DFT results

r²SCAN + SOC predicts that orthorhombic C₄H₇AsO₂S₂ in Fdd2 has a valence spin splitting of 0.00 meV and a conduction spin splitting of 1 meV.
r²SCAN + SOC predicts that orthorhombic Na₂Se₅Si₂ in Cmcm has a valence spin splitting of 0.00 meV, a valence spin splitting coefficient α of 0.00 eV Å, a conduction spin splitting of 0.00 meV and a conduction spin splitting coefficient α of 0.00 eV Å.
r²SCAN + SOC gives tetragonal Hg₂Se₄Si in I4̄ a valence spin splitting of 100 meV, a conduction spin splitting of 0.00 meV and a conduction spin splitting coefficient α of 0.11 eV Å.
r²SCAN + SOC gives tetragonal Co₂GaSbTa₂ in I4̄2d a valence spin splitting of 0.00 meV, a valence spin splitting coefficient α of 0.13 eV Å and a conduction spin splitting of 0.00 meV.
r²SCAN + SOC predicts that Ag2PbSiF8 in P2/m has a valence spin splitting of 0.00 meV, a valence spin splitting coefficient α of 0.00 eV Å, a conduction spin splitting of 0.00 meV and a conduction spin splitting coefficient α of 0.00 eV Å.
r²SCAN + SOC gives monoclinic Br₈CsNbTl₂ in P2/m a valence spin splitting of 0.00 meV, a valence spin splitting coefficient α of 0.00 eV Å, a conduction spin splitting of 0.00 meV and a conduction spin splitting coefficient α of 0.00 eV Å.
r²SCAN + SOC gives monoclinic Cs₃La₂O₆Y in C2/m a valence spin splitting of 0.00 meV, a valence spin splitting coefficient α of 0.00 eV Å, a conduction spin splitting of 0.00 meV and a conduction spin splitting coefficient α of 0.00 eV Å.
r²SCAN + SOC predicts that tetragonal BO₂₀P₅Sr₆ in I4̄c2 has a valence spin splitting of 0.00 meV and a conduction spin splitting of 0.00 meV.
r²SCAN + SOC gives triclinic Ba₂O₇V₂ in P1̄ a valence spin splitting of 0.00 meV, a valence spin splitting coefficient α of 0.00 eV Å, a conduction spin splitting of 0.00 meV and a conduction spin splitting coefficient α of 0.00 eV Å.
r²SCAN + SOC gives tetragonal Bi₂BrO₄Y in P4/mmm a valence spin splitting of 0.00 meV, a valence spin splitting coefficient α of 0.00 eV Å, a conduction spin splitting of 0.00 meV and a conduction spin splitting coefficient α of 0.00 eV Å.
r²SCAN + SOC gives CsP7 in Pbcm a valence spin splitting of 0.00 meV, a valence spin splitting coefficient α of 0.00 eV Å, a conduction spin splitting of 0.00 meV and a conduction spin splitting coefficient α of 0.00 eV Å.
r²SCAN + SOC gives orthorhombic Cl₈KLaPb₂ in Pmmm a valence spin splitting of 0.00 meV, a valence spin splitting coefficient α of 0.00 eV Å, a conduction spin splitting of 0.00 meV and a conduction spin splitting coefficient α of 0.00 eV Å.
r²SCAN + SOC predicts that orthorhombic O₆RbSe₂Y in Pnma has a valence spin splitting of 0.00 meV, a valence spin splitting coefficient α of 0.00 eV Å, a conduction spin splitting of 0.00 meV and a conduction spin splitting coefficient α of 0.00 eV Å.
r²SCAN + SOC gives tetragonal Br₂Cs₂F₄Sn in I4/mmm a valence spin splitting of 0.00 meV, a valence spin splitting coefficient α of 0.00 eV Å, a conduction spin splitting of 0.00 meV and a conduction spin splitting coefficient α of 0.00 eV Å.
r²SCAN + SOC predicts that tetragonal Ag₂F₆Zr in P4₂/mnm has a valence spin splitting of 0.00 meV, a valence spin splitting coefficient α of 0.00 eV Å, a conduction spin splitting of 0.00 meV and a conduction spin splitting coefficient α of 0.00 eV Å.
r²SCAN + SOC predicts that monoclinic GeIr₂Na₂S₆ in C2/m has a valence spin splitting of 0.00 meV, a valence spin splitting coefficient α of 0.00 eV Å, a conduction spin splitting of 0.00 meV and a conduction spin splitting coefficient α of 0.00 eV Å.
r²SCAN + SOC predicts that orthorhombic O₅PdSr₂Zn in Cmc2₁ has a valence spin splitting of 0.00 meV and a conduction spin splitting of 0.00 meV.
r²SCAN + SOC gives orthorhombic Bi₂O₅Si in Cmc2₁ a valence spin splitting of 1 meV, a valence spin splitting coefficient α of 0.06 eV Å, a conduction spin splitting of 72 meV and a conduction spin splitting coefficient α of 0.32 eV Å.
r²SCAN + SOC gives MgSnSiO5 in C2/c a valence spin splitting of 0.00 meV, a valence spin splitting coefficient α of 0.00 eV Å, a conduction spin splitting of 0.00 meV and a conduction spin splitting coefficient α of 0.00 eV Å.
r²SCAN + SOC predicts that LiSrScCl6 in P-31c has a valence spin splitting of 0.00 meV, a valence spin splitting coefficient α of 0.00 eV Å, a conduction spin splitting of 0.00 meV and a conduction spin splitting coefficient α of 0.00 eV Å.
r²SCAN + SOC predicts that Ca2CeHfP4 in P2/m has a valence spin splitting of 0.00 meV, a valence spin splitting coefficient α of 0.00 eV Å, a conduction spin splitting of 0.00 meV and a conduction spin splitting coefficient α of 0.00 eV Å.
r²SCAN + SOC predicts that tetragonal F₄SnSr in P4/nmm has a valence spin splitting of 0.00 meV, a valence spin splitting coefficient α of 0.00 eV Å, a conduction spin splitting of 0.00 meV and a conduction spin splitting coefficient α of 0.00 eV Å.
r²SCAN + SOC predicts that monoclinic F₈InPb₂Tl in P2/m has a valence spin splitting of 0.00 meV, a valence spin splitting coefficient α of 0.00 eV Å, a conduction spin splitting of 0.00 meV and a conduction spin splitting coefficient α of 0.00 eV Å.
r²SCAN + SOC predicts that tetragonal Cs₂F₂H₂Sr in I4/mmm has a valence spin splitting of 0.00 meV, a valence spin splitting coefficient α of 0.00 eV Å, a conduction spin splitting of 0.00 meV and a conduction spin splitting coefficient α of 0.00 eV Å.